Simulation summary

Crystal	Case	Theory	Remark	Result
O vacancy with added H near the interface of monoclinic HfO₂(001) on amorphous SiO₂	0.8 Å from interface 2, on the monoclinic HfO₂ side	DFT-HSE06	one site in one model; not checked against measurements	binding energy of H relative to a free H atom (positive if bound), charge state 0 before and after binding 3.05 eV
carbon substituting for silicon with added hydrogen close to the interface of SiO₂ with the (0001) and (000-1) faces of 4H-SiC	3.8 Å inside 4H-SiC from interface 2, SiO₂/4H-SiC on the (0001̄) C face	HISS	one site in one model; its depth differs with its charge; the passivant doesn't stay bonded at the defect; not checked against measurements	binding energy of H relative to a free H atom (positive if bound), charge state +1 before and after binding 3.65 eV
C on O's site with added H near the interface of amorphous SiO2 on amorphous InGaZnO4 (model 2)	6.6 Å into the amorphous InGaZnO4 from interface 1	HISS	one site in one model; includes a wider rearrangement of the stack; an unsure charge correction; the passivant doesn't stay bonded at the defect; its depth differs with its charge; not checked against measurements	binding energy with respect to atomic H (positive = exothermic binding) at EF = EV of amorphous InGaZnO₄ 5.98 eV; E_bind of H (isolated-atom reference, positive = stable against loss of the atom), EF at mid-gap of amorphous InGaZnO₄ 4.21 eV
Si vacancy containing added H near the interface of HfO₂ with the (001) face of Si	in the silicon, 3.1 Å away from interface 1 with HfO₂, top (001) face	DFT-r2SCAN	one site in one model; includes a wider rearrangement of the stack; not checked against measurements	binding energy of H relative to a free H atom (positive if bound), charge state 0 before and after binding 2.87 eV; BE relative to gas-phase atomic H (EC − EF = 0 in Si, positive = favorable binding) 3.09 eV